compound	symmetry	case	theory	remark	result
La3Zn2Ga	Cmmm	-	r2SCAN	-	unit cell dimension a 5.309 Å; unit-cell parameter b 15.98 Å; lattice parameter c 3.770 Å; ρ 6.409 g cm⁻³; average distance from each atom to its closest neighbor 3.236 Å; minimum nearest-neighbour distance 3.230 Å
cubic PtSnTa$_{6}$	Pm$\bar{3}$, #200	neutral Pt-site vacancy, 32-atom cell, from the pure elements	r2SCAN	-	E$_{form}$ 5.40 eV
hexagonal AlLa$_{3}$MgS$_{7}$	P6$_{3}$, #173	Cl substituting for S (site 3 of 3), 1 in 14	PBEsol	-	substitution energy E$_{sub}$ 0.65 eV
hexagonal Ga$_{3}$RhSn$_{2}$Y$_{3}$	P$\bar{6}$2m, #189	-	r2SCAN+SOC	-	D(E) averaged from about 0.2 eV below to about 0.2 eV above E$_{F}$ 0.328 states/eV per atom
BaSrFeO4	Cmcm	neutral F interstitial, 28-atom cell	PBEsol+DMFT	-	largest local d moment surviving at long times in the paramagnet 4.380 μB; instantaneous d-shell moment (maximum over sites) 4.449 μB
tetragonal Ag$_{8}$Y	I4/mmm, #139	-	HSE06	-	theoretical VBM–CBM gap 0.00 eV
Sc2Te3	Fddd	(001) surface, 18.2 Å film	TASK	-	electron affinity 4.03 eV
trigonal AgAu(0001) surface	P$\bar{3}$m1, #164	9.5 Å film	r2SCAN	-	average distance from each atom to its closest neighbor 2.876 Å; film thickness t from the outermost nuclear positions 7.179 Å; minimum nearest-neighbour distance 2.872 Å
trigonal Mo$_{3}$S$_{5}$Se$_{3}$V	P3m1, #156	neutral vanadium-on-Mo antisite defect (site 2 of 3), 36-atom cell, from the pure elements	rVV10	-	E$_{form}$ -0.01 eV
monoclinic Nb$_{2}$NiS$_{6}$	C2/m, #12	isolated sheet, 1 layer	LDA	-	cleaving energy 0.35 J m-2
CaZr4Zn5	P4/mmm	-	r2SCAN	-	heat of formation -0.29 eV/atom
tetragonal Ru$_{5}$Sc$_{4}$W	P4/mmm, #123	-	SevenNet-l3i5 (machine-learned potential)	-	G$_{H}$ 46.51 GPa; E$_{VRH}$ 127.2 GPa; elastic constant C$_{11}$ 252.9 GPa; elastic constant C$_{12}$ 133.3 GPa; elastic constant C$_{13}$ 113.1 GPa; elastic constant C$_{33}$ 221.7 GPa
trigonal InS$_{3}$Si	P$\bar{3}$1m, #162	-	rev-vdW-DF2	-	m$_{e}$* 0.19 m₀
trigonal BaGa$_{2}$LaPd$_{2}$	P$\bar{3}$m1, #164	-	HSE06	-	D(E) averaged from about 0.2 eV below to about 0.2 eV above E$_{F}$ 0.569 states/eV per atom
tetragonal K$_{2}$Se$_{4}$TlV(100) surface	I$\bar{4}$2m, #121	7.8 Å film	revTPSS	doubtful: it includes the strain energy of another functional's geometry	E$_{surf}$ 0.16 J m-2
orthorhombic In$_{2}$PtSc(001) surface	Cmcm, #63	3.8 Å film	HSEsol	-	D(E) averaged from about 0.2 eV below to about 0.2 eV above E$_{F}$ 1.083 states/eV per atom
monoclinic Ba$_{2}$InPPb(010) surface	P2$_{1}$/m, #11	4.7 Å film	HSEsol	doubtful: this k-mesh is coarse for a metal	electron affinity 1.95 eV
monoclinic CdHgS$_{3}$Zn	Cc, #9	-	vdW-DF3-opt1	doubtful: it includes the strain energy of another functional's geometry	heat of formation -0.61 eV/atom
monoclinic ordered Cd$_{0.25}$Zn$_{0.75}$S$_{0.5}$Te$_{0.5}$	Pm, #6	neutral Te-on-Zn antisite defect (site 3 of 3), 32-atom cell	r2SCAN+D3(BJ)	-	theoretical largest gap near E$_{F}$ 0.569 eV; theoretical E$_{gap}$ (HOMO-LUMO) 0.569 eV
triclinic N$_{5}$PSr$_{4}$Ta$_{2}$	P1, #1	close pair	HSE06	-	d$_{min}$(P–P) 3.785 Å
tetragonal C$_{4}$Ti$_{3}$W(100) surface	I4/mmm, #139	10.7 Å film	HSE12s	doubtful: it includes the strain energy of another functional's geometry	E$_{surf}$ 1.74 J m-2
FGeSr	-	(11$\bar{2}$0)-oriented film, about 8 Å thick (on the ordered crystal's own axes), with Sn for the outermost Ge	HSE06	-	theoretical VBM–CBM gap 0.63 eV
HfMn2	P63/mmc	(10-10) surface, 12.6 Å film	PBEsol	-	theoretical VBM–CBM gap 0.00 eV
cubic CoGaRuZr	F$\bar{4}$3m, #216	neutral Zr-on-Ga antisite defect, 32-atom cell	LDA	-	D(E) averaged from about 0.4 eV below to about 0.4 eV above E$_{F}$ 0.416 states/eV per atom